gas-phase formation of NiClI and AlClI2 from NiCl2 and AlI3 via ligand exchange by ωB97X-D3(BJ) → interatomic distance R(Ni-I) of the newly created bond in the first product 2.37 Å, Mayer bond order (MBO) of the newly formed Ni–I bond in the first product 1.31, Ni Hirshfeld charge (first product) 0.34 e